Simulation summary

formula & space group & theory & bulk modulus B [GPa] & measured \\
\hline
tetragonal indium monophosphide (InP) & P4$_2$/mnm & PET-OMAD-S (machine-learned potential) & 60 & InP (cubic, F-43m): bulk modulus = 71 GPa \\